Computed values

## beta-Ga$_2$O$_3$, Ca$_\text{Ga}$ defect, charge +1, spin 1, on the Ga site with 6 O at a mean 2.00 Å, about C1 symmetry, nucleus: Ga with 4 O at 1.81 to 1.88 Å, 3.59 Å from the atom with the most spin
r2SCAN on HSE06 geometries results
remark: the sign means little, as η is near 1
C$_Q$(⁶⁹Ga): -30.2 MHz

## wurtzite GaN, Ca$_\text{Ga}$-In$_\text{Ga}$ associate, charge +1, spin 1, about Cs symmetry, nucleus: Ga with 4 N at 1.91 to 1.99 Å, 1.99 Å from the atom with the most spin, mean of 2 alike
DD-PBE0 on HSE06 geometries results
C$_Q$(⁶⁹Ga): 24.4 MHz
local spin population from Voronoi analysis: -0.004 electrons